DFT results

Crystal & Space group & Case & Method & Result \\
\hline
rhombohedral trinickel diselenide & - & - & r2SCAN+rVV10 & density of states within about 0.2 eV of the Fermi energy 0.412 states/eV per atom \\
tetragonal TiCuNaN$_2$ & P$\bar{4}$m2, No. 115 & - & PBEsol & hole eff. mass (directional harmonic avg.) 1.457 m_0 \\
monoclinic Ge$_3$Sb$_2$S$_3$Te$_3$ & Cm, No. 8 & +1.5% isotropic strain within the (100) plane & SevenNet-l3i5 (machine-learned potential) & E$_{strain}$ 1.998 meV atom⁻¹; average in-plane normal stress (+ tensile, − compressive) 0.726 GPa \\
orthorhombic Ti$_2$LaKO$_6$ & Amm2, No. 38 & - & PBE & lowest ω$_{opt}$(Γ) (< 0 if imaginary) 59.09 cm^-1; mean high-frequency relative permittivity 6.101; isotropically averaged refractive index n(λ → ∞) 2.470 \\
NiBr2 & P-3m1 & at 3 GPa & LDA & net magnetization 0.66 μB/atom \\
trigonal GaInN$_2$ & P3m1, No. 156 & -3% isotropic strain within the (11$\bar{2}$0) plane & PBEsol & cell length a 3.303 Å; c lattice constant 16.01 Å; mass per unit volume 6.808 g/cm³; mean NN distance 1.989 Å; shortest N nearest-neighbour distance 1.900 Å; distance from N to its farthest first-shell neighbor 2.141 Å \\
trigonal InSbNP & P3m1, No. 156 & -1% isotropic strain within the (0001) plane & PBE+D3(BJ) & E$_{strain}$ 3.048 meV atom⁻¹; average in-plane normal stress (+ tensile, − compressive) -2.152 GPa \\
Al3B5As8 & Pm & - & PBE+D3(BJ) & density of states within about 0.4 eV of the Fermi energy 0.235 states/eV per atom \\